When Hg2MoO4 (P2/c) is calculated with an independent-particle absorption spectrum (r2SCAN, shifted to HSE06's gap), the calculated optical absorption edge minus bandgap is 0.35 eV, the double refraction for 589 nm light is 0.334 and the 589 nm refractive index is 2.10. When DySBr (Pmmn) is calculated with an independent-particle absorption spectrum (r2SCAN+rVV10, shifted to HSE06's gap) (remark: 4f levels left out), the calculated optical absorption edge minus bandgap is 0.48 eV, the double refraction for 589 nm light is 0.153 and the 589 nm refractive index is 2.21. When monoclinic Na2S3 (No. 15) (gap: HSE06, wavelength: 589, thickness: 500) is calculated with an independent-particle absorption spectrum (r2SCAN+rVV10, shifted to HSE06's gap), the calculated optical absorption edge minus bandgap is 0.79 eV, the 589 nm refractive index is 2.19 and the double refraction for 589 nm light is 0.680. When monoclinic Si3F10 (No. 5) is calculated with an independent-particle absorption spectrum (r2SCAN, shifted to HSE06's gap), the calculated optical absorption edge minus bandgap is 0.00 eV, the double refraction for 589 nm light is 0.193 and the 589 nm refractive index is 1.36. We ran an independent-particle absorption spectrum (r2SCAN+U, shifted to HSE06's gap) on MnNb2O6 (P42/mnm) (gap: HSE06, wavelength: 193, thickness: 500) and found that its calculated optical absorption edge minus bandgap is 0.22 eV, its 193 nm refractive index is 2.05 and its double refraction for 193 nm light is 0.261. When monoclinic CoFe2As2P4 (No. 14) (gap: HSE06, wavelength: 248, thickness: 500) is calculated with an independent-particle absorption spectrum (r2SCAN, shifted to HSE06's gap), the calculated optical absorption edge minus bandgap is 0.43 eV, the 248 nm refractive index is 3.11 and the double refraction for 248 nm light is 0.474. We ran an independent-particle absorption spectrum (r2SCAN, shifted to HSE06's gap) on orthorhombic Sc2CdO4 (No. 62) and found that its calculated optical absorption edge minus bandgap is 0.16 eV, its double refraction for 589 nm light is 0.113 and its 589 nm refractive index is 2.12. When monoclinic InKBr2 (No. 11) (gap: HSE06, wavelength: 589, thickness: 500) is calculated with an independent-particle absorption spectrum (r2SCAN+rVV10, shifted to HSE06's gap), the calculated optical absorption edge minus bandgap is 0.00 eV and the double refraction for 589 nm light is 0.836. When trigonal Ga4Ge3SiSe4 (No. 164) is calculated with an independent-particle absorption spectrum (r2SCAN+D4, shifted to HSE06's gap), the calculated optical absorption edge minus bandgap is 0.15 eV, the double refraction for 589 nm light is 0.033 and the 589 nm refractive index is 3.22. We ran an independent-particle absorption spectrum (r2SCAN, shifted to HSE06's gap) on monoclinic Hf3RbCs2Ge3SbO16 (No. 8) (gap: HSE06, wavelength: 589, thickness: 500) and found that its calculated optical absorption edge minus bandgap is 0.07 eV, its 589 nm refractive index is 1.64 and its double refraction for 589 nm light is 0.009. When LaBiTc2O10 (P1) is calculated with an independent-particle absorption spectrum (r2SCAN, shifted to HSE06's gap), the calculated optical absorption edge minus bandgap is 0.02 eV, the double refraction for 589 nm light is 0.051 and the 589 nm refractive index is 2.31. We ran an independent-particle absorption spectrum (r2SCAN+rVV10, shifted to HSE06's gap) on orthorhombic PrBaKTeS2 (No. 63) (remark: 4f levels left out) and found that its calculated optical absorption edge minus bandgap is 0.77 eV, its double refraction for 589 nm light is 0.186 and its 589 nm refractive index is 2.66. When monoclinic TiZn2GeN4 (No. 7) (gap: HSE06, wavelength: 589, thickness: 500) is calculated with an independent-particle absorption spectrum (r2SCAN, shifted to HSE06's gap), the calculated optical absorption edge minus bandgap is 0.30 eV, the 589 nm refractive index is 2.50 and the double refraction for 589 nm light is 0.048. We ran an independent-particle absorption spectrum (r2SCAN+D4, shifted to HSE06's gap) on trigonal GaGeSe (No. 164) and found that its calculated optical absorption edge minus bandgap is 0.29 eV, its double refraction for 589 nm light is 0.014 and its 589 nm refractive index is 3.39. When rhombohedral Tl11Nb3O15Te (No. 146) is calculated with an independent-particle absorption spectrum (r2SCAN, shifted to HSE06's gap), the calculated optical absorption edge minus bandgap is 0.20 eV, the double refraction for 589 nm light is 0.012 and the 589 nm refractive index is 2.17. When triclinic Ti3Zn2O8 (No. 2) (gap: G0W0, wavelength: 589, thickness: 500) is calculated with an independent-particle absorption spectrum (r2SCAN, shifted to G0W0's gap), the calculated optical absorption edge minus bandgap is 0.08 eV, the 589 nm refractive index is 2.21 and the double refraction for 589 nm light is 0.221.